AsMgNa in P4/nmm, (001) slab; r2SCAN+rVV10; ionization potential: 3.11 eV
CrErF6 in Fm-3m; r2SCAN+U (remark: 4f moments left out); net magnetic moment: 0.00 μB per atom